[DFT (PBEsol)] aminated monoclinic HfO2(001) with 3.8 bridging NH2 and 3.8 bridging OH per square nanometre, band of the Mo-O stretch of O bonded to Hf and Mo (mixed with the wag of NH2 bonded to two Hf; one mode per cell) at the reacting site after the step N-H* + MoO2Cl2 → N-MoO2Cl* + HCl, lateral cell size 1.1 nm² (remark: the product may have lower forms): mean length of the stretching bonds = 1.796 Å
[harmonic transition-state theory on rev-vdW-DF2] breakdown of Hf(HCl)(NH)Cl already adsorbed on Hf/N-terminated HfN(100) into Hf(NH)Cl* and HCl* (remark: this method missed its lab check on barriers; freeing the products takes more than this barrier; a reactant or product has no intact minimum; further bonds break past the saddle): log10 of the forward rate constant in s⁻¹ (200 °C) = 10.6, log10 of the forward rate constant in s⁻¹ (300 °C) = 10.9, log10 of the forward rate constant in s⁻¹ (400 °C) = 11.1
[ωB97M-V//ωB97X-D3(BJ)] reactant complex of the gas-phase oxidative addition RhCp(CO) + HF → RhHCpF(CO), multiplicity: singlet (remark: not checked against measurements): enthalpy at 298 K relative to the separated reactants = -34.0 kJ/mol
[harmonic transition-state theory on r²SCAN+rVV10//rev-vdW-DF2] reaction Rh(hfac)(CO)2* → Rh(CO)2* + hfac* on Rh(111) precovered with 5.7 NH per nm², 1.57 nm² cell, hfac: hexafluoroacetylacetonate (remark: the same calculation in rev-vdW-DF2 missed its lab check on clean surfaces' barriers; the barrier may be too high, as the path starts above the reactants' lowest state; the slab's lower magnetic state isn't used; may be too fast, as any rise to the separated fragments isn't counted): log10 of the forward rate constant in s⁻¹ (200 °C) = -11.3, log10 of the forward rate constant in s⁻¹ (300 °C) = -7.0, log10 of the forward rate constant in s⁻¹ (400 °C) = -3.9, log10 of the reaction probability per collision from the gas (300 °C, if the layer doesn't block it) = 0.0
[HSE06 ΔSCF] amorphous SiO2 on amorphous InGaZnO4, O atom (bonded to 1 W at 1.81 Å, 1 Ga at 1.91 Å and 1 In at 2.34 Å; bonded to the added W; 6.3 Å into the amorphous InGaZnO4 from the other interface) at W on Ga's site with added H (charge +4; 6.8 Å into the amorphous InGaZnO4 from the interface) in a stack (remark: atoms' shifts narrowly missed their lab check; one small model of the interface; includes a wider rearrangement of the stack; an unsure alignment): core-level O 1s binding-energy shift (relative to the mean line inside the amorphous InGaZnO4 without the defect) = 2.23 eV
[r²SCAN ΔSCF on r²SCAN+rVV10 geometries] β-Si3N4(0001) with 6.0 OH and 6.0 NH per nm², Ta atom (in C16H40N4Ta, which has no bond to the surface; bonded to 4 N) of reacted Ta(NtBu)(NEt2)3 (turned into C16H40N4Ta (with H from the slab, with no bond to the surface)), coverage 0.67 per nm² (remark: not checked against measurements; the surface is metastable, as it has a lower form; other products may be lower; less sure for a transition metal in a compound): core-level Ta 4f7/2 binding-energy shift (relative to Ta bonded to 4 N in gaseous Ta(NtBu)(NEt2)3) = 1.33 eV, initial-state part of the Ta 4f7/2 shift (relative to Ta bonded to 4 N in gaseous Ta(NtBu)(NEt2)3) = 1.97 eV, final-state (screening) part of the Ta 4f7/2 shift (relative to Ta bonded to 4 N in gaseous Ta(NtBu)(NEt2)3) = -0.64 eV
[r²SCAN on r²SCAN+rVV10 geometries] adsorbate-free Cu (111) facet, B atom (in B2H5; bonded to 3 H and B, and to 3 Cu of the surface) of the adsorbed product of the step B2H6 → H* + B2H5* (B2H6 dissociates at its B-H bond), surface concentration Γ = 1.14 nm⁻² (remark: the product may have lower forms): Bader charge of B (ground state) = 1.07 e, Bader charge of B (with the core hole, counting its charge) = -0.45 e, adsorbate's gain of Bader electrons with the core hole (which overstates the charge transfer) = 1.03
[HSE06 hybrid DFT] interstitially incorporated O close to where the SiO2 film meets the 4H-SiC(11-20) substrate, z = 0.6 Å into a-SiO2 (z = 0 at interface 1), nearest bonded atoms 2 Si at q = +2 and 2 Si at q = -2 (remark: one site in one model; its rebonding leaves an atom further out short of a bond; its depth differs with its charge): net spin moment (charge state -1) = 1 μB, length of the O atom's shortest bond, to Si (charge state -1) = 1.575 Å, intrinsic atomic orbital (IAO) charge of the O atom (charge state -1) = -0.92 e, largest Hirshfeld spin of one atom, on C (charge state -1) = 0.58 μB
[PBEsol on r²SCAN geometries] added Co atom in a-ZnSnO3, electron chemical potential at midgap (remark: not checked against measurements; a learned potential made the glass): most stable charge state = 3 e
[rev-vdW-DF2] SiCl4/CoSi2(111) (Si termination, CH2CHCH2 precoverage 6.3 nm⁻²), simulation cell of 1.12 nm² in the surface plane (remark: the surface itself rearranges; the search may have missed a lower arrangement of the layer): net Bader charge on the adsorbate = 0.00 e, work function change on adsorption = 0.00 eV, highest harmonic wavenumber of the adsorbate = 589 cm-1
[PBE0-D3(BJ) on r²SCAN+rVV10 geometries] amorphous Al3O3N, reaction Al-O + HBr → Al-Br + H-O of one molecule with one Al-O bond, at one 1.76 Å bond picked as typical, with the attacked Al bonded to 2 O and 2 N, and the leaving O to 3 Al at angles of 93° and 137° to the bond (remark: not checked against measurements; a learned potential made the glass; other bonds change too; the search is unsure in glasses with a metal): energy of the molecule beside the bond before it reacts (relative to the free gas and the empty glass) = 4.09 eV
[r²SCAN ΔSCF on r²SCAN+rVV10 geometries] bare β-Ga2O3 (010) surface, surface Ga atom (bonded to 3 O, and to Cl of the adsorbate; level with the adsorbate-free surface's top heavy atom) beside intact adsorbed MoO2Cl2, surface concentration Γ = 0.73 nm⁻² (remark: its lab check passed, but had no case like this; the surface is metastable, as it has a lower form; at best metastable, as a reacted form is lower): core-level Ga 2p3/2 binding-energy shift (relative to the substrate's own line) = 0.06 eV, initial-state part of the Ga 2p3/2 shift (relative to the substrate's own line) = 0.17 eV, final-state (screening) part of the Ga 2p3/2 shift (relative to the substrate's own line) = -0.11 eV
[harmonic transition-state theory on rev-vdW-DF2] the reaction Ir(C2H4)2(Cp)* → Ir(C2H4)(Cp)* + C2H4* on Ir(211) precovered with 7.7 CO per nm², 1.82 nm² cell (remark: this method missed its lab check on clean surfaces' barriers; any barrier to entering the layer is left out; may be too fast, as any rise to the separated fragments isn't counted): log10 of the reaction probability per collision from the gas (300 °C, if the layer doesn't block it) = 0.0
[DD-r²SCAN] α-quartz SiO2, Zr–vacancy complex (Zr_Si–V_O), net spin moment: 0 μB for charge +2, 1 μB for charge +1, metastable defect configuration for charge +1 (remark: it has rearranged away from the named sites; one charge is never the lowest (negative U); an unsure charge correction; one vibration describes it poorly; such values missed their lab check): Huang Rhys factor (charge +2, from the geometry of charge +1) = 45, effective phonon energy (charge +2, along the +2/+1 configuration coordinate) = 25 meV, Huang Rhys factor (charge +1, from the geometry of charge +2) = 75, effective phonon energy (charge +1, along the +2/+1 configuration coordinate) = 24 meV, emission width at 0 K (hole capture at charge +1) = 0.49 eV
[rev-vdW-DF2] surface reaction Si3H8(a) → SiH3SiH2(a) + SiH3(a) on Si-terminated Mo3Si(110) with F preadsorbed at 14.8 atoms nm⁻², simulation cell of 1.35 nm² in the surface plane (remark: not checked against measurements; the surface itself rearranges; the layer rearranges into a lower form than its reference; it may split as it lands; the layer rearranges into a higher form than its reference, and a lower one may exist; the layer has a lower arrangement that the search missed; may include a further rebuilding of the surface): reaction energy (each species adsorbed separately) = -0.01 eV
[r2SCAN meta-GGA] amorphous Ga-Zn-O with Ga:Zn = 5:1, Ga atom (bonded to 4 O; 2.33 Å from the defect) at interstitial H (charge +1; as a hydroxyl; nearest metals Ga at 2.3 Å, Zn at 2.3 Å, Ga at 2.7 Å, Ga at 3.0 Å and Ga at 3.6 Å) (remark: such values missed their lab check; a learned potential made the glass): quadrupole coupling C_Q of ⁷¹Ga = 11.7 MHz, field-gradient asymmetry η = 0.75